DFT (r2SCAN) predicts that the Y2Cu15(0001) surface [R-3m, rhombohedral] has a work function of 4.40 eV.

DFT (r2SCAN) predicts that the Ti4Mo3Co(01-18) surface [R-3m, rhombohedral] has a work function of 4.44 eV.